The (100) surface of La5 Mg6 Sr1 (Immm) (8.3 Å film) was studied in HSE06, where its density of states N(E) averaged over approximately EF ± 0.2 eV equals 0.824 states/eV per atom.
A slab model of the (001) surface of Co3 Ni2 Pt1 (about 10 Å thick, with Cu for the outermost Co) was studied in r2SCAN, where its density of states N(E) averaged over approximately EF ± 0.2 eV equals 0.775 states/eV per atom and its largest local spin magnetic moment μ_spin equals 2.017 Bohr magnetons.
Within TM, the (10-11) surface of In3 Se2 (R-3m) (10.5 Å film) is found to have a density of states N(E) averaged over approximately EF ± 0.2 eV of 0.271 states/eV per atom.
Nb2 Si2 Ti1 (P4/mbm) was studied in LDA, where its density of states N(E) averaged over approximately EF ± 0.2 eV equals 0.300 states/eV per atom.
The (11-20) surface of Bi2 Li3 Nd1 (P-3m1) (4.7 Å film) was studied in PBEsol, where its density of states N(E) averaged over approximately EF ± 0.2 eV equals 1.047 states/eV per atom and its spin polarization ratio near the Fermi energy equals 82.93 %.
The (100) surface of MgTiZn (P4/nmm) (7.9 Å film) was studied in LDA, where its density of states N(E) averaged over approximately EF ± 0.2 eV equals 0.900 states/eV per atom.
Within PBEsol, Ag1 Cu1 Sn1 (I4/mmm) is found to have a density of states N(E) averaged over approximately EF ± 0.2 eV of 0.320 states/eV per atom, an arithmetic mean of the Voigt and Reuss shear moduli of 19.46 GPa, an E_VRH of 54.47 GPa, an elastic stiffness c11 of 122.9 GPa, an elastic stiffness c12 of 54.51 GPa and an elastic stiffness c13 of 78.23 GPa.
Within BEEF-vdW, the (101) surface of Mo2 Rh1 V3 (P4/mmm) (5.7 Å film) is found to have a density of states N(E) averaged over approximately EF ± 0.2 eV of 1.280 states/eV per atom.